First-principles data

crystal	symmetry	system	functional	remark	result
BaPb	Cmcm	(100) surface, 7.9 Å film	DFT-PBEsol	-	mean NN distance 3.315 angstrom; vertical distance between the film's topmost and bottommost nuclei 5.210 angstrom; minimum atomic pair distance r_min 3.030 angstrom
Th2S3-type titanium(III) oxide	-	(001) surface plane, d_slab = 16.4 Å	DFT-PBE	-	mean NN distance 2.013 angstrom; vertical distance between the film's topmost and bottommost nuclei 15.51 angstrom; minimum atomic pair distance r_min 1.858 angstrom
CsCl-type CsI	Pm-3m	(110) surface, 9.6 Å film	DFT-PBEsol	-	mean NN distance 3.875 angstrom; vertical distance between the film's topmost and bottommost nuclei 6.364 angstrom; minimum atomic pair distance r_min 3.849 angstrom
VWN2	Imm2	(100) surface, 5.7 Å film	DFT-PBE	-	mean NN distance 2.028 angstrom; vertical distance between the film's topmost and bottommost nuclei 4.056 angstrom; minimum atomic pair distance r_min 1.977 angstrom
C1 Nb1 Ti1	No. 156	(112̄0) surface plane, d_slab = 6.1 Å	DFT-PBEsol	-	mean NN distance 2.058 angstrom; vertical distance between the film's topmost and bottommost nuclei 4.499 angstrom; minimum atomic pair distance r_min 2.014 angstrom
Mo1 Pb2	No. 180	(0001) surface plane, d_slab = 15.1 Å	DFT-PBEsol	-	mean NN distance 2.861 angstrom; vertical distance between the film's topmost and bottommost nuclei 13.04 angstrom; minimum atomic pair distance r_min 2.700 angstrom
Au2 Ti1	No. 139	(001) surface plane, d_slab = 12.7 Å	DFT-PBEsol	-	mean NN distance 2.776 angstrom; vertical distance between the film's topmost and bottommost nuclei 11.24 angstrom; minimum atomic pair distance r_min 2.761 angstrom
Ru2IrNi2Al5	P4mm	(110) surface, 4.2 Å film	DFT-PBEsol	-	mean NN distance 2.495 angstrom; vertical distance between the film's topmost and bottommost nuclei 2.285 angstrom; minimum atomic pair distance r_min 2.426 angstrom
Au1 In1 Sb2	No. 160	(112̄0) surface plane, d_slab = 9.0 Å	DFT-PBE	-	mean NN distance 2.718 angstrom; vertical distance between the film's topmost and bottommost nuclei 8.017 angstrom; minimum atomic pair distance r_min 2.634 angstrom
ordered PbS₀.₅Se₀.₅	No. 160	(112̄0) surface plane, d_slab = 6.3 Å	DFT (LDA)	-	mean NN distance 2.676 angstrom; vertical distance between the film's topmost and bottommost nuclei 4.169 angstrom; minimum atomic pair distance r_min 2.519 angstrom
ottemannite tin sesquisulfide	-	(010) surface plane, d_slab = 3.8 Å	DFT-PBEsol	-	mean NN distance 2.439 angstrom; vertical distance between the film's topmost and bottommost nuclei 2.986 angstrom; minimum atomic pair distance r_min 2.372 angstrom
Sb1 Se2 Te2 Ti1	No. 6	atomically thin sheet, layer number N = 1	PBE+D3(BJ)	-	mean NN distance 2.662 angstrom; vertical distance between the top and bottom atoms 3.466 angstrom; a 3.693 angstrom; cell length b 6.903 angstrom
Cd2 Cl1 P1	No. 160	(112̄0) surface plane, d_slab = 10.8 Å	DFT (r2SCAN)	-	mean NN distance 2.473 angstrom; vertical distance between the film's topmost and bottommost nuclei 9.358 angstrom; minimum atomic pair distance r_min 2.384 angstrom
thorium digermanide	No. 65	(100) surface plane, d_slab = 6.0 Å	DFT (r2SCAN)	-	mean NN distance 2.758 angstrom; vertical distance between the film's topmost and bottommost nuclei 4.190 angstrom; minimum atomic pair distance r_min 2.484 angstrom
FeSe	P4/nmm	sheet, 2 layers	rev-vdW-DF2	doubtful	mean NN distance 2.300 angstrom; vertical distance between the top and bottom atoms 8.314 angstrom; avg. interlayer spacing 5.499 angstrom
tetragonal barium peroxide	No. 139	(110) surface plane, d_slab = 10.7 Å	DFT (r2SCAN)	-	mean NN distance 1.889 angstrom; vertical distance between the film's topmost and bottommost nuclei 7.982 angstrom; minimum atomic pair distance r_min 1.492 angstrom